Calculations on hole carriers in AsCaFMgO4 (C2/c) with r2SCAN with spin–orbit coupling (remark: The holes are so heavy that they may hop rather than move in bands, which the calculation assumes) yield a Seebeck coefficient (1e+18 cm⁻³ doping, 600 K) of 854 μV K⁻¹, a Seebeck coefficient (1e+19 cm⁻³ doping, 600 K) of 656 μV K⁻¹, a Seebeck coefficient (1e+20 cm⁻³ doping, 600 K) of 458 μV K⁻¹ and a Seebeck coefficient (1e+21 cm⁻³ doping, 600 K) of 265 μV K⁻¹. Calculations on Ba2LiSi3 (Fddd) with HSE06 with spin–orbit coupling yield a Seebeck coefficient along a at zero doping and T = 300 K of -518 μV K⁻¹, a Seebeck coefficient along a at zero doping and T = 600 K of -217 μV K⁻¹, a Seebeck coefficient along a at zero doping and T = 900 K of -148 μV K⁻¹, a thermopower S (undoped, b direction, 300 K) of -292 μV K⁻¹, a thermopower S (undoped, b direction, 600 K) of -117 μV K⁻¹ and a thermopower S (undoped, b direction, 900 K) of -63 μV K⁻¹.